{"compound": "In2N4ScY", "space_group": "P4mm, no. 99", "system": "+1% biaxial strain in the (001) plane", "method": "r2SCAN meta-GGA", "volume [Å³/atom]": 13.0}
{"compound": "Al2Se5", "space_group": "I4/m, no. 87", "system": "-0.5% biaxial strain in the (001) plane", "method": "PBEsol+D3(BJ)-ATM", "energy relative to the unstrained cell [meV/atom]": 0.287, "mean in-plane stress, positive in tension [GPa]": -0.422}
{"compound": "LiNaS2Zn", "space_group": "P3m1, no. 156", "method": "DFT (PBEsol)", "energy of formation [eV/atom]": -1.08}
{"compound": "Br5ClCs2InNa", "space_group": "I4mm, no. 107", "method": "r²SCAN+D3(BJ)", "energy of formation [eV/atom]": -1.86}
{"compound": "BiBrCaSr", "space_group": "R3m, no. 160", "method": "DFT (PBEsol)", "hole mass (harmonic mean over directions) [m_e]": 0.277, "shear modulus (Hill average) [GPa]": 11.12, "Young's modulus (Hill average) [GPa]": 28.96, "elastic constant C11 [GPa]": 45.34, "elastic constant C12 [GPa]": 20.90}
{"compound": "Ca2F2Se", "space_group": "I4/mmm, no. 139", "method": "DFT-LDA", "elastic Debye temperature [K]": 385.7}
{"compound": "C49 HfSi2", "space_group": "Cmcm", "system": "at 16 GPa", "method": "HSE06 hybrid DFT", "computed band gap [eV]": 0.00, "experiment": "HfSi2 (Cmcm) at ambient pressure: band gap 0 eV (metallic, no gap)"}
{"compound": "Bi2KRbS4", "space_group": "C2, no. 5", "method": "DFT (PBEsol)", "bulk modulus [GPa]": 17}
{"compound": "HfSnTi2", "space_group": "Pmmm, no. 47", "method": "DFT-LDA", "density of states within about 0.2 eV of the Fermi level [states/eV per atom]": 1.090, "mean Fermi velocity [10⁵ m/s]": 2.707}
{"compound": "C2CsNa", "space_group": "Pmmn, no. 59", "method": "DFT-LDA", "volume [Å³/atom]": 21.2}
{"compound": "Ba4Hf3O12Ti", "space_group": "Amm2, no. 38", "method": "MACE-MPA-0 (machine-learned potential)", "remark": "without LO-TO splitting", "top optical phonon [cm-1]": 722}
{"compound": "In2Ga2PSb3", "space_group": "R3m", "method": "MACE-MPA-0 (machine-learned potential)", "bulk modulus [GPa]": 48}
{"compound": "CuMo", "space_group": "Pmma, no. 51", "method": "HSE06 hybrid DFT", "computed band gap [eV]": 0.00}
{"compound": "epsilon-InSe", "system": "+0.5% uniaxial strain along [11-20]", "method": "r²SCAN+rVV10", "volume [Å³/atom]": 29.5}
{"compound": "Mn2Pb2S3Te", "space_group": "Pm, no. 6", "method": "r2SCAN meta-GGA", "volume [Å³/atom]": 27.5}
{"compound": "Al3AsInP3", "space_group": "P3m1, no. 156", "method": "PET-MAD-S 1.6 (machine-learned potential)", "volume [Å³/atom]": 22.4}
{"compound": "InLi2Pt", "space_group": "F-43m, no. 216", "method": "r2SCAN meta-GGA", "volume [Å³/atom]": 15.8}
{"compound": "MgZnS2", "space_group": "R3m", "system": "-3% biaxial strain in the (0001) plane", "method": "DSH", "computed smallest direct gap [eV]": 4.455}
{"compound": "4H-ZnS", "space_group": "P63mc", "system": "at 5 GPa", "method": "HSE06 hybrid DFT", "remark": "doubtful: the cell may not be fully relaxed", "lattice constant a [Å]": 3.755, "lattice constant c [Å]": 12.29, "density [g/cm³]": 4.311, "mean distance to the nearest neighbour [Å]": 2.301, "shortest distance from Zn to its first shell of neighbours [Å]": 2.300, "longest distance from Zn to its first shell of neighbours [Å]": 2.304, "experiment": "ZnS (4H, P63mc) at ambient pressure: a = 3.82, c = 12.48 Å; ZnS (phase not stated) at ambient pressure: density 4.1 g/cm³"}
{"compound": "HfMgO3", "space_group": "R-3, no. 148", "method": "r2SCAN meta-GGA", "remark": "doubtful: two programs disagree under PBEsol", "lattice constant c [Å]": 14.12}
{"compound": "P3RbZn4", "space_group": "R-3m, no. 166", "method": "TASK", "hole mass (harmonic mean over directions) [m_e]": 0.293}
{"compound": "Fr2LuInI6", "space_group": "Fm-3m", "method": "DFT (PBEsol)", "mean electron mass [m_e]": 0.32}
{"compound": "AgScS2", "space_group": "P3m1", "method": "DFT-LDA", "computed band gap [eV]": 1.22}
{"compound": "Pt5W", "space_group": "R32, no. 155", "method": "DFT-LDA", "density of states within about 0.2 eV of the Fermi level [states/eV per atom]": 0.902}
{"compound": "GeLuS", "space_group": "P4/nmm, no. 129", "method": "HSE06 hybrid DFT", "density of states within about 0.2 eV of the Fermi level [states/eV per atom]": 0.235}
{"compound": "As2BIn2N", "space_group": "P3m1, no. 156", "method": "DFT-LDA", "density of states within about 0.2 eV of the Fermi level [states/eV per atom]": 0.133}
{"compound": "Pt2Mo-type MoNi2", "space_group": "Immm", "method": "DFT-LDA", "volume [Å³/atom]": 11.5}
{"compound": "Al3In3NP5", "space_group": "P3m1, no. 156", "system": "at 1.5 GPa", "method": "GFN1-xTB (tight binding)", "remark": "without LO-TO splitting", "top optical phonon [cm-1]": 445}
{"compound": "AuCuNi2", "space_group": "P4/mmm, no. 123", "method": "HSE06 hybrid DFT", "remark": "doubtful", "bulk modulus [GPa]": 130}
{"compound": "Y2IrRh", "space_group": "Fm-3m", "method": "HSE06 hybrid DFT", "remark": "doubtful: it includes the strain energy of another functional's geometry", "energy of formation [eV/atom]": -1.00}
{"compound": "AuBe5-type HfNi5", "method": "r²SCAN+rVV10", "net moment [μB/atom]": 0.24}
{"compound": "NiTa", "space_group": "P4/nmm, no. 129", "system": "-0.75% biaxial strain in the (001) plane", "method": "HSE06 hybrid DFT", "volume [Å³/atom]": 14.1}